DFT (PBE) run on defect chalcopyrite CdGa₂Se₄, biaxial ε∥ = -1%, (001) plane finished: orientationally averaged effective hole mass (harmonic average) = 0.303 m₀, strain energy = 0.812 meV per atom, average in-plane normal stress (+ tensile, − compressive) = -0.412 GPa
DFT (PBEsol) run on rhombohedral Y₂ScGaN₄ in R3̄m finished: orientationally averaged effective hole mass (harmonic average) = 0.553 m₀
DFT (PBE) run on tetragonal CaPbSn₂O₆ in I4̄2m (remark: doubtful) finished: orientationally averaged effective hole mass (harmonic average) = 1.361 m₀
r2SCAN meta-GGA run on CsSbP2O8 in P-3, +1.6% uniaxial strain along [0001] finished: orientationally averaged effective hole mass (harmonic average) = 2.523 m₀
DFT-LDA run on orthorhombic Sb₂Se₃ in Pnma, +0.75% strain applied along the [010] axis finished: orientationally averaged effective hole mass (harmonic average) = 0.375 m₀
DFT (PBE) run on trigonal LaScO₃ in P3m1 finished: orientationally averaged effective hole mass (harmonic average) = 1.979 m₀
DFT (PBE) run on CdSnO3 in Pnma, +2.25% uniaxial strain along [010] finished: orientationally averaged effective hole mass (harmonic average) = 2.429 m₀, strain energy = 3.361 meV per atom, σ (uniaxial, tension positive) = 3.896 GPa
DFT (PBEsol) run on hexagonal LiO, +0.5% strain applied along the [112̄0] axis (remark: doubtful) finished: orientationally averaged effective hole mass (harmonic average) = 2.680 m₀
AM05 run on orthorhombic NaCu₂Br₃ in Cmcm finished: orientationally averaged effective hole mass (harmonic average) = 2.409 m₀
DFT-LDA run on spinel Y2CdS4 in Fd-3m finished: orientationally averaged effective hole mass (harmonic average) = 0.472 m₀
rev-vdW-DF2 run on tetragonal CaSnO₂ in P4mm (remark: doubtful) finished: orientationally averaged effective hole mass (harmonic average) = 1.073 m₀
AM05 run on trigonal Ga₃PAs₂ in P3m1 finished: orientationally averaged effective hole mass (harmonic average) = 0.112 m₀
DFT-LDA run on rhombohedral AgTaO₃ in R3̄c, -0.75% strain applied along the [0001] axis finished: orientationally averaged effective hole mass (harmonic average) = 1.827 m₀, strain energy = 0.362 meV per atom, σ (uniaxial, tension positive) = -1.303 GPa
r2SCAN meta-GGA run on orthorhombic LaYAl₂O₆ in Imm2 (remark: doubtful) finished: orientationally averaged effective hole mass (harmonic average) = 1.067 m₀
revTPSS run on orthorhombic InGaAlN₃ in Imm2 finished: orientationally averaged effective hole mass (harmonic average) = 0.541 m₀
DFT (PBEsol) run on cubic CsSnBr₃ in Pm3̄m (remark: doubtful: the gap is so narrow that the bands may be inverted) finished: orientationally averaged effective hole mass (harmonic average) = 0.027 m₀
r²SCAN+rVV10 run on tetragonal Ba₃Sn₂TiO₉ in P4/mmm finished: orientationally averaged effective hole mass (harmonic average) = 1.812 m₀
DFT (PBEsol) run on cubic CsAlO₂ in Fd3̄m (remark: doubtful) finished: orientationally averaged effective hole mass (harmonic average) = 1.660 m₀
PBE+D3(BJ) run on trigonal Se in P3221, +2.4% biaxial strain in the (0001) plane (remark: doubtful) finished: orientationally averaged effective hole mass (harmonic average) = 0.274 m₀ [expt.: unstrained Se (trigonal, P3121): hole mass = 1.4 m_e (density-of-states)]
DFT (PBE) run on Mg3ZnS3Se in Pmm2, -3% biaxial strain in the (001) plane (remark: doubtful) finished: orientationally averaged effective hole mass (harmonic average) = 0.818 m₀
DFT (PBEsol) run on Au2AlGaSe2Te2, sheet finished: orientationally averaged effective hole mass (harmonic average) = 0.318 m₀
DFT (PBEsol) run on tetragonal LaSiGeTaO₈ in I4̄m2, biaxial ε∥ = -0.75%, (100) plane (remark: doubtful) finished: orientationally averaged effective hole mass (harmonic average) = 0.940 m₀
DFT-LDA run on tetragonal ZnCr₂O₄ in I4₁/amd, biaxial ε∥ = +2.25%, (001) plane finished: orientationally averaged effective hole mass (harmonic average) = 2.332 m₀, largest atomic spin magnetic moment = 2.562 μ_B
r²SCAN+rVV10 run on W3MoO12 in P4, -1% biaxial strain in the (001) plane (remark: doubtful) finished: orientationally averaged effective hole mass (harmonic average) = 1.358 m₀